Calculated properties

Task: estimate the HSEsol result for PbSTe [P6_3mc, #186].
Answer: computed VBM–CBM gap 0.00 eV